| compound | space group | system | method | remark | result |
|---|---|---|---|---|---|
| Sc2S3 | P-1 | Al on Sc's site, site 2i at 0.33 0.84 0.48 | r2SCAN with HSE06 band edges | - | unpaired electron count at charge +1 1; unpaired electron count at charge 0 0.00 |
| ZnC2O4 | P21/c | S on O's site, site 4e at 0.2 0.2 0.82 | r2SCAN with HSE06 band edges | further charges may be stable | unpaired electron count at charge +1 1; unpaired electron count at charge 0 0.00 |
| MoSr₃O₆ | P2₁/c | Nb_Mo defect | r2SCAN with HSE06 band edges | - | unpaired electron count at charge +1 0.00; unpaired electron count at charge 0 1; unpaired electron count at charge -1 0.00 |
| Ga₂MgGeN₄ | I4̄2m | Ga_Ge defect | r2SCAN with HSE06 band edges | further charges may be stable | unpaired electron count at charge 0 1; unpaired electron count at charge -1 0.00 |
| MoWS₄ | Amm2 | V_S defect, 4d position, fractional coordinates 0, 0.12, 0.33 | r2SCAN+rVV10 with HSE06 band edges | - | unpaired electron count at charge 0 0.00; unpaired electron count at charge -1 1 |
| AlSb | F-43m | interstitial Al | r2SCAN+rVV10 with HSE06 band edges | - | unpaired electron count at charge +1 0.00; unpaired electron count at charge 0 1 |
| AgGaSiSe4 | I-4 | Se vacancy | r2SCAN+rVV10 with HSE06 band edges | - | unpaired electron count at charge +2 0.00; unpaired electron count at charge 0 0.00; unpaired electron count at charge -1 1; unpaired electron count at charge -2 0.00 |
| Mg2SnGeP4 | I-4 | Sb on Ge's site | r2SCAN with HSE06 band edges | - | unpaired electron count at charge +1 0.00; unpaired electron count at charge 0 1; unpaired electron count at charge -1 0.00 |
| ThCuTlSe₃ | Cmcm | N_Se defect, Wyckoff position 8f (0, 0.37, 0.57) | r2SCAN+rVV10 with HSE06 band edges | further charges may be stable | unpaired electron count at charge 0 1; unpaired electron count at charge -1 0.00 |
| SnTiO₄ | Cm | Snᵢ defect | r2SCAN with HSE06 band edges | further charges may be stable | unpaired electron count at charge +4 0.00; unpaired electron count at charge +3 1 |
| BeCN₂ | I4̄m2 | O_N defect | r2SCAN with HSE06 band edges | - | unpaired electron count at charge +1 0.00; unpaired electron count at charge -1 0.00; unpaired electron count at charge -2 1; unpaired electron count at charge -3 0.00 |
| CsK2Sb | Fm-3m | Ba on Cs's site | r2SCAN+rVV10 with HSE06 band edges | further charges may be stable | unpaired electron count at charge +1 0.00; unpaired electron count at charge 0 1 |
| Y₂OS₂ | P2₁/c | V_S defect, 4e site (0.42, 0.22, 0.47) | r2SCAN with HSE06 band edges | further charges may be stable | unpaired electron count at charge +2 0.00; unpaired electron count at charge +1 1; unpaired electron count at charge 0 0.00 |
| VNbCu₆Te₈ | P4̄2m | N_Te defect, Wyckoff position 4n (0.25, 0.25, 0.37) | r2SCAN+rVV10 with HSE06 band edges | - | unpaired electron count at charge 0 1; unpaired electron count at charge -1 0.00 |
| RuAsSe | P21 | Cl on Se's site, site 2a at 0.35 0.88 0.88 | r2SCAN with HSE06 band edges | further charges may be stable | unpaired electron count at charge +1 0.00; unpaired electron count at charge 0 1 |
| Ga₂MgBa₂P₄ | C2/m | Fe_Mg defect | r2SCAN with HSE06 band edges | - | unpaired electron count at charge +3 3; unpaired electron count at charge +2 4; unpaired electron count at charge 0 4 |